First-principles data

the reaction Co(tmeda)Cl2* + SiH3* → Co(tmeda)Cl* + SiH3Cl* on Co/Si-terminated CoSi(100) (tmeda: tetramethylethylenediamine) was studied in r²SCAN+rVV10//rev-vdW-DF2 (remark: this method puts whole depositions too far uphill; the energy of spin polarization is rev-vdW-DF2's; the slab's lower magnetic state isn't used), where its reaction energy relative to isolated adsorbed species, without coadsorbate interactions equals 0.40 eV.
HNMe2 adsorbed on hydroxylated wurtzite ZnO(10-10), with 3.0 terminal OH, 3.0 bridging OH and 3.0 H2O per nm² (intact molecule, surface coverage 0.75 nm^-2) was studied in r²SCAN+rVV10 (remark: not checked against measurements), where its adsorption energy (negative if bound) equals -0.79 eV.
Within r²SCAN+rVV10, the C2H2/anatase TiO2(101) adsorption system with a bare substrate (intact molecule, surface coverage 0.86 nm^-2) is found to have an adsorption energy (negative if bound) of -0.59 eV.
Within transition-state theory on optB88-vdW//r²SCAN+rVV10, the reaction N-H* + GeH4 → N-GeH3* + H2 on a-Si3N4 with 4.3 NH2/nm² and 4.3 NH/nm² (supercell area 1.16 nm², p_gas = 10 Pa) (remark: not checked against measurements; its edge-sharing tetrahedra may be unusually reactive; one patch of a glass that a learned potential made; the slab has a lower form) is found to have a log10[k_des(product) (s⁻¹)] at 250 °C of 12.8.
Within ωB97X-D3(BJ), gaseous SiH3(Me-amd) (name: (N,N'-dimethylacetamidinato)silane) is found to have a distance from the Si centre to the nearest ligand H atom of 1.481 Å, a longest center-to-ligand Si–H distance of 1.495 Å, a distance from the Si centre to the nearest ligand N atom of 1.760 Å, a longest center-to-ligand Si–N distance of 2.598 Å, a narrowest H–Si–H angle of 107 ° and a largest H–Si–H bond angle of 111 °.
A Ga atom (bonded to 5 O; 3.81 Å from the defect) at interstitial H (charge -1; as H on metal; nearest metals Ga at 1.6 Å, Ga at 2.2 Å, In at 2.2 Å, Ga at 2.8 Å and Zn at 3.0 Å) in InGaZnO4 (amorphous, quench rate = 270 K/ps) was studied in HSE06 on r²SCAN geometries (remark: such values missed their lab check; a learned potential made the glass; usually not the lowest form at this charge), where its ⁷¹Ga C_Q equals -18.7 MHz.
Dissolved Ni in ZrN (Fm-3m) (rich limits set by the pure elements or spontaneous vacancies, ignoring other compounds) was studied in optB86b-vdW on r²SCAN geometries (remark: not checked against measurements), where its Zr-rich equilibrium activation enthalpy of interstitial diffusion, with its most stable site as the zero of energy equals 4.93 eV and its N-rich equilibrium activation enthalpy of interstitial diffusion, with its most stable site as the zero of energy equals 5.51 eV.
SiH2Cl* → SiHCl* + H* on the Si-terminated TaSi2(10-12) surface was studied in RPBE//rev-vdW-DF2 (remark: further bonds break past the saddle), where its energy barrier for the surface reaction from the adsorbed initial state equals 0.05 eV.
One impact of a neutral 14.3 eV Xe atom on bare (111) face of Pt (incidence angle 45° from the surface normal, impact parameters 0.94 and 1.90 Å to two top-layer Pt atoms, slab at 0 K, depth measured from the topmost host atom, positive inward) was studied in r²SCAN molecular dynamics (remark: one trajectory, not a mean), where its total kinetic energy of the slab atoms after 307.9 fs equals 2.24 eV.
Within transition-state theory on rev-vdW-DF2//r²SCAN+rVV10 (no better than guessing on published processes), the initial uptake of RuO4 after the inhibitor ethanethiol (100 Pa; a layer with a one-molecule gap in each cell wherever it stays) on clean TiN(100) vs. amorphous Si3N4 (4.3 NH2/nm², 4.3 NH/nm²) (at 10 Pa precursor) (remark: this method missed its lab check on sticking probabilities; first steps on ideal surfaces, not a film's selectivity; one patch of a glass that a learned potential made; the limits are for a further step that takes 1 s or no time; the slab has a lower form; this approach missed its lab check on selectivity; uptake on TiN(100) is rough) is found to have a lower-bound log₁₀ uptake-rate ratio, TiN(100)/Si3N4, at 350 °C of 7.8 and an upper bound of the log10 uptake-rate ratio of TiN(100) to Si3N4 at 350 °C of 10.1.
Within rev-vdW-DF2, the conversion of adsorbed Rh(CH2CHCH2)2 and adsorbed hydrogen into adsorbed Rh(CH2CHCH2) and adsorbed CH3CHCH2 on Rh(111) (remark: this method puts whole depositions too far uphill) is found to have a reaction energy relative to isolated adsorbed species, without coadsorbate interactions of 0.20 eV.
a Si dangling bond (backed by two O and one Si) with P in place of the Si near the interface of SiO2 on Si0.75Ge0.25(110) strained to Si (a-SiO2 side of interface 1, d = 1.4 Å) was studied in DFT-HSE06 (remark: one site in one model; shallow levels aren't counted), where its stable charge from the valence band maximum to the conduction band minimum of Si0.75Ge0.25 equals 0.00 e.
Within r²SCAN+rVV10, the reaction O-H* + AlMe2(OiPr) → O-AlMe(OiPr)* + CH4 (AlMe2(OiPr) = isopropoxodimethylaluminium) at a full inhibitor layer of aniline (bound by aniline + OH* → C6H6N* + H2O; 4.5 per nm²), less one molecule per cell, on amorphous Al2O3 with 7.2×10¹⁴ OH/cm² (1.11 nm² of surface per supercell) (remark: an unconfirmed saddle; one patch of a glass that a learned potential made; other bonds change too; the slab has a lower form) is found to have a Bader charge of the reacting H atom at the transition state of 0.47 e, a Bader charge of the reacting Al atom at the transition state of 2.56 e and a Bader charge of the reacting C atom at the transition state of -0.73 e.
Within ωB97M-V/SMD//B3LYP-D4, the reaction producing HfCl(OH)3 plus Y(OH)3(H2O) from Y(OH)2(OHf(OH)3)(H2O) and HCl in aqueous medium (in pure water, 1 M undissociated molecules, continuum solvation only) (remark: checked against only a few measurements) is found to have a ΔG of reaction (25 °C) of -31.3 kJ/mol and an electronic reaction energy ΔE of -11.3 kJ/mol.
F on O's site next to interstitial N in monoclinic HfO2 (P21/c) (charge +1, spin 1/2, on the O site with 3 Hf at a mean 2.08 Å, about C1 symmetry, nucleus: Hf with 6 O at 2.11 to 2.21 Å, 1 N at 2.20 Å and 1 F at 2.26 Å, 2.2 Å from the atom with the most spin) was studied in DD-PBE0 on HSE06 geometries (remark: this charge is never the stable one; the isotropic part lacks core polarization), where its isotropic hyperfine coupling constant of ¹⁷⁷Hf equals -12.6 MHz and its b(¹⁷⁷Hf) in A∥ = a + 2b equals 0.59 MHz.
the gas-phase dissociative ionization e⁻ + InFI2 → InI2 + F⁺ + 2 e⁻ was studied in CCSD(T)//ωB97X-D3(BJ) (remark: not checked against measurements), where its thermochemical threshold at 0 K equals 21.83 eV.
Within PBEsol on r²SCAN+rVV10 geometries, a free-standing (210) film of 26 cation layers cut from rock salt (Fm-3m) MgO (bare) (remark: not checked against measurements) is found to have an E_surf (mean of both faces) of 1.75 J/m², an energy relative to the bulk rock salt (Fm-3m) phase of 164.3 meV per cation and a size of the vacuum-level shift from one face to the other of 0.00 eV.
Within ωB97M-V//ωB97X-D3(BJ), gaseous SbOCl (name: chlorooxoantimony) is found to have a ΔE_relax (cation, neutral geometry → cation geometry) of -0.36 eV and an anion relaxation energy (E_relaxed − E_neutral geometry) of -0.21 eV.
Within r²SCAN+rVV10, a surface Zr atom (bonded to 6 O, and to N of the adsorbate; 1.7 Å below the adsorbate-free surface's top heavy atom) beside the adsorbed product of the step OH* + aniline → NHPh* + H2O on hydroxylated monoclinic ZrO2(-111), with 4.5 bridging OH per nm² (coverage 0.75 per nm²) (remark: the product may have lower forms) is found to have a shortest Zr-O bond distance of 2.09 Å, a max. Zr-O bond distance of 2.35 Å and an interatomic distance of the Zr-N bond (substrate to adsorbate) of 2.17 Å.
Within PBEsol ΔSCF on r²SCAN+rVV10 geometries, a C atom (bonded to 3 H and N; one of 4 alike) of gaseous bis(dimethylamino)silane (SiH2(NMe2)2) (one molecule in free space) is found to have a C 1s CEBE (vs. vacuum, calibrated to one measured line) of 291.24 eV and a XPS chemical shift of C 1s vs. C bonded to 4 H in CH4(g) of 0.40 eV.
CH3 on Ru(0001) precovered with 1.3 ethylbenzene molecules per nm² (1.59 nm² cell, PhEt: ethylbenzene) was studied in rev-vdW-DF2 (remark: this method missed its lab check on clean surfaces; the clean surface's cell may differ in width), where its change in adsorption energy relative to the clean surface (positive = weaker binding) equals 0.18 eV.
the transformation of NH2OH plus Si(OH)(OSiH3)3 into Si(OH)(ONH2)(OSiH3)2 plus SiH3(OH) under aqueous conditions (in pure water, 1 M undissociated molecules, continuum solvation only) was studied in PBE0-D3(BJ)/SMD//B3LYP-D4 (remark: checked against only a few measurements), where its ΔG of reaction (25 °C) equals 19.5 kJ/mol.
N(CH3)3* on Cu(111) (slab area 0.9 × 10⁻¹⁴ cm² per cell) was studied in optB88-vdW//rev-vdW-DF2, where its average adsorption energy per adsorbate at a coverage of 1.1 nm⁻² (negative if bound) equals -0.92 eV and its average adsorption energy per adsorbate at a coverage of 2.2 nm⁻² (negative if bound) equals -0.80 eV.
Within r²SCAN+rVV10//rev-vdW-DF2, the surface reaction MoOI4_ads → MoI4_ads + O_ads on tetragonal MoSi2(110) terminated by both Mo and Si atoms (remark: the same calculation in rev-vdW-DF2 missed its lab check) is found to have an energy barrier for the surface reaction from the adsorbed initial state of 0.62 eV and an apparent activation energy relative to the gas-phase reactant of -6.19 eV.
Within r²SCAN+rVV10, pseudomorphic V on bare TiC(100) (3 monolayers) is found to have a vacuum level relative to the Fermi level of 3.70 eV, a shortest distance between the first layer and substrate C atoms of 1.97 Å, a net atomic charge from Bader analysis, per first-layer atom of 0.42 e, an absolute value of the Hirshfeld-projected spin moment per atom, top layer of 1.68 μ_B and an ε_d − E_F (top layer) of 0.87 eV.
Within ωB97M-V//r²SCAN+rVV10, the reaction La(NMe2)3* → La vacancy + La(NMe2)3(g) at a top La atom (originally bonded to 9 F) on (0001)-oriented LaF3 surface (periodic surface cell, 1.33 nm² in area) (remark: not checked against measurements; a state may be metastable) is found to have an etch product desorption energy of 5.47 eV.
Within r²SCAN+rVV10, SiH3(NMe2) adsorbed on Si(111), with one H on each top Si atom (intact molecule, surface coverage 0.87 nm^-2) is found to have a minimum non-bonding H···H separation, adsorbate to surface of 2.38 Å.
The etch step *Ta + *OH + HF(g) → *Ta-F + H2O(g) (HF turning OH into H2O) on amorphous Ta2O5 with a surface OH concentration of 4.7 × 10¹⁴ cm⁻² (at a site with one Ta that starts bonded to O at 1.88, O at 1.93, O at 1.98, O at 2.01, O at 2.02 and O at 2.14 Å, 1.27 nm² cell) was studied in r²SCAN+rVV10 (remark: not checked against measurements; a better way to the gas may need less; a higher saddle may lie on the way; one patch of a glass that a learned potential made; the saddle covers only a later part of the step; the surface is metastable, as it has a lower form), where its overall barrier height (greatest energy of any state above any preceding one, desorption steps included) equals 1.33 eV.
the gas-phase dissociative electron attachment e⁻ + PPhCl2 → PCl2⁻ + Ph was studied in B2GP-PLYP-D3(BJ)//ωB97X-D3(BJ) (remark: not checked against measurements), where its thermochemical threshold at 0 K equals 1.92 eV.
Within DFT-r2SCAN, an O atom (bonded to 2 In and 2 Zn at 1.99 to 2.23 Å) (the lower in coupling of 2 such) in In-Ga-Zn oxide (amorphous, 5:1:3 metal atomic ratio) (pristine, quenched model 4) (remark: such values missed their lab check; a learned potential made the glass; the sign means little, as η is near 1) is found to have a ¹⁷O C_Q of -2.63 MHz and an electric-field-gradient (EFG) asymmetry η of 0.93.
Ce-doped polar orthorhombic Hf0.5Zr0.5O2 (Pca2₁) with Ce on 6.25% of cation sites (in-plane cell vectors of the polar phase's (111) plane scaled by +1% biaxial strain, own orientation of lowest energy, one special quasi-random Hf15Zr15Ce2O64 cell) was studied in r²SCAN+rVV10, where its average Bader charge per Ce atom equals 2.41 e, its average Bader charge per Hf atom equals 2.73 e, its average Bader charge per Zr atom equals 2.69 e and its average Bader charge per O atom equals -1.35 e.
the gas-phase dissociative ionization e⁻ + SiMe2(OSiMe3)2 → (CH3)2SiOSi(CH3)2OSi(CH3)3 + CH3⁺ + 2 e⁻ (parent molecule: octamethyltrisiloxane) was studied in ωB97M-V//ωB97X-D3(BJ) (remark: not checked against measurements), where its thermochemical threshold at 0 K equals 13.84 eV.